1. YSc2Zr (space group R-3m), spin-orbit: if heavy: linear response in r2SCAN EPC constant λ (r2SCAN, SOC-corrected where applicable) 1.03
2. NdBiBr (space group P4/nmm): r2SCAN+rVV10 K_0 42 GPa